First-principles data

Crystal & Case & Theory & Remark & Principal ¹¹B hyperfine value (smallest in size) [MHz] & Principal ¹¹B hyperfine value (middle in size) [MHz] & Principal ¹¹B hyperfine value (largest in size) [MHz] & Core-polarization part of the isotropic ¹¹B hyperfine coupling [MHz] \\
\hline
zinc-blende BN & nitrogen vacancy paired with a beryllium dopant on a boron site, charge +1, spin 1/2, about C3v symmetry, nucleus: B with 3 N at 1.49 Å, with the most spin, mean of 3 alike & HSE06 & in a test radical the isotropic part was over 25% off the all-electron value & 3.61 & 3.73 & 36.8 & -13.4 \\